Simulation summary

Compound  Symmetry  Case  Theory  Remark  Result
rutile TiO2  P42/mnm  Ni_Ti center, total magnetization (μB): 0 for q = 0, 1 for q = -1  HSE06  the same atoms are lower as another defect; the spin is unsure; a lower electronic state was found; depends on the cell's size; the host also self-traps holes; such energies were too low in their lab check  vertical photoionisation energy for hole release from charge state 0 1.52 eV
Mg at the Ir Σ3 (112)[1-10] symmetric tilt GB (fcc)  -  0.72 nm² per solute atom  r²SCAN  only its sign was checked against measurements  change in ideal work of separation per segregant atom, Rice-Wang thermodynamic model, segregant at its most favourable site on either fracture surface (negative if embrittling) -1.23 eV; change in ideal work of separation per area, solute in its most stable free-surface site on either side -0.27 J m⁻²
Cd-substituted GaAlAs2 (P-4m2, 12.5% of the Ga sublattice, dopant concentration 1.4×10²¹ cm⁻³)  -  ordered-alloy model without spin-orbit coupling, periodic arrangement of neutral dopant atoms, undoped bulk r2SCAN cell dimensions  TASK on r2SCAN geometries  the same calculation in HSE06 missed its lab check  theoretical change in the gap between the host-like VBM and CBM on doping 0.018 eV
thermal ALD of W on W(110) from W(C6H6)2, then O2, then H2  -  doses: 10 Pa for 2 s then 100 Pa for 10 s then 100 Pa for 10 s, with 5 s purges  a mean-field microkinetic model on rev-vdW-DF2 (worse than guessing on published processes)  this model missed its lab check; the model has no sink for the precursor's carbon, so any that stays limits growth; saturation is unsure, as dense layers rebuild the surface; rests on which adsorbates are assumed to crowd each other; the precursor may go on decomposing, so the real window may end far lower; the film may be impure; near this end, the lack of growth may be false, as a ligand can't leave in the model  lower bound of the atomic layer deposition temperature window, scanned over 50–400 °C 300 °C
bare silicon (100) with p(2×2) dimer buckling  -  one impact of a neutral 25 eV F atom, normal incidence, impact parameters 1.79 Å to top-layer Si and 0.84 Å to Si at depth 1.4 Å, slab at 0 K, depth measured from the topmost host atom, positive inward  r2SCAN molecular dynamics  one trajectory, not a mean  potential energy change at 0.6 fs -0.99 eV; potential energy change at 4.4 fs -1.55 eV; potential energy change at 8.2 fs -2.49 eV; potential energy change at 12 fs -3.28 eV; potential energy change at 15.7 fs -2.62 eV; potential energy change at 19.5 fs 0.49 eV
sapphire (Al2O3)  -  (C_O + Mg_Al) complex, q = +1  r²SCAN  -  Bader partial charge q on one oxygen atom lying 1.8 Å from the defect center -1.39 e; Bader partial charge q on one aluminum atom lying 2.1 Å from the defect center 2.48 e; partial charge q from Bader analysis of one O atom 2.3 Å away from the defect center, the lower in signed value of 2 types there -1.66 e; q_Bader(O) for one atom 2.3 Å from the defect center (higher of 2 distinct values at this distance) -1.41 e; Bader partial charge q on one aluminum atom lying 2.3 Å from the defect center 2.47 e; Bader partial charge q on one oxygen atom lying 2.5 Å from the defect center -1.65 e
ordered Hf0.5Zr0.5O2  P-1  Sc_Zr center, ordered alloy, under the most favorable growth conditions for the defect, Δμ_Sc = -8.01 eV and Δμ_Zr = -9.04 eV relative to the elemental phases  r2SCAN with HSE06 band edges  not checked against measurements  E_form at the VBM (q = +1) 0.87 eV; E_form at the VBM (q = -1) 2.52 eV; midgap formation energy -0.17 eV
Cu substituting for Si at the coincidence interface of tetragonal WSi2(110) with Ta-terminated WC-type TaN(0001)  -  one solute atom per 0.71 nm², matched at 4:9 surface cells, rotated by 0.2°, TaN strained by 3.1% and 2.3%  r²SCAN  this method missed its lab check; an idealized interface, with no sites tried inside the TaN; the host has moments that may be an artifact; the conductor would break within itself first  Rice-Wang strengthening energy per solute atom (positive = strengthening, negative = embrittling), solute remaining on the TaN surface 0.79 eV; change in interfacial work of separation ΔW_sep per area, solute on the TaN side after fracture 0.18 J m⁻²
the aqueous cleavage of the B-O bond of B(OH)2-OSi(OH)3 (a cluster model of borosilicate glass) by acid hydrolysis with H3O⁺  -  6 further explicit waters, etchant at 1 mol/L, associative path  LC-ωPBE-D3(BJ)/SMD//B3LYP-D4  this method missed its lab check; probably too high, as the hydronium must stay beside the bond  relative Gibbs energy of the pre-reactive complex (25 °C, separated reactants as zero) 14.5 kJ mol⁻¹; relative Gibbs energy of TS1 (B-O formation, 25 °C, separated reactants taken as zero) 52.3 kJ mol⁻¹; ΔG of the first intermediate (adduct) vs. separated reactants at 25 °C 38.5 kJ mol⁻¹; ΔG(IM2) relative to isolated reactants (adduct, T = 25 °C) 52.6 kJ mol⁻¹; ΔG of the product complex vs. separated reactants (25 °C) 27.0 kJ mol⁻¹
a-SrTiO3  -  reaction Ti-O + NH3 → Ti-NH2 + H-O of one molecule with one Ti-O bond, Ti–O scission at a site chosen as representative, 1.83 Å bond, target Ti bound to 5 O, leaving-group O shared by 2 Ti and 2 Sr at 90°, 94° and 129° to the cleaved bond  r2SCAN+rVV10  barely checked against measurements; a learned potential made the glass; other bonds change too; probably about 0.2 eV too low, to judge by coupled cluster on molecules; the search is unsure in glasses with a metal; includes the molecule's move from another atom, where it may react more easily; the attacked bond doesn't fully break  activation barrier ΔE‡ referenced to the molecule's most stable precursor state at the bond 1.08 eV
C  Fd-3m  Al on C's site next to Al on C's site, in its lowest form at each charge  r²SCAN  -  lowest principal value of the elastic dipole tensor for q = +1, E_F = E_VBM (positive = expansive) 22.0 eV; intermediate principal value of the force dipole tensor (elastic dipole, positive for dilation of the crystal) in the +1 charge state, E_F at the valence band top 53.7 eV; largest eigenvalue of the defect force-dipole tensor at charge +1, with the Fermi level at the valence band edge (positive when the defect expands the lattice) 62.1 eV
Si0.5Ge0.5(100)-(2×1):H with one H per dimer atom  -  C atom (in C6H18N3Ti; bonded to 3 H and N; one of 6 alike) of the adsorbed product of the step Si-H* + Ti(NMe2)4 → Si-Ti(NMe2)3* + HNMe2, adsorption density 0.82 nm⁻²  HSE06 ΔSCF on r2SCAN+rVV10 geometries  its lab check passed, but had no case like this; one random arrangement of the alloy; the product may have lower forms  C 1s core ionization energy (relative to the vacuum level of the surface with no adsorbate, calibrated using one experimental peak) 290.29 eV